DFT results

crystal, space group, system, theory, remark, result
SnCl3Br, Pmn21, -, HSE06+D3(BJ), -, calculated VBM–CBM gap 4.21 eV
Cd3SSe2, Imm2, -, Stillinger-Weber (force field), -, volume 26.7 A^3/atom
yttrium indium aluminum nitride (Y₂In₂AlN₅), R-3m, sheared by +3% between the [0001] and [11-20] axes, GGA-PBEsol, without LO-TO splitting, highest Γ-point phonon frequency 624 1/cm
ZrWMoN2, Cc, -, SG4, -, E_f -0.77 eV atom⁻¹